{"formula": "free-standing (101)-oriented anatase TiO2 film (I41/amd, 6 cation layers thick)", "case": "2×1 supercell, non-passivated, 1 Ta_Ti and 1 N_O in each 39 Å² cell, dopants placed in the second cation layer", "xc": "LDA on r²SCAN+rVV10 geometries", "remark": "the same calculation in r2SCAN+rVV10 missed its lab check", "segregation energy relative to the film centre, negative if favourable [eV per Ta]": -0.107}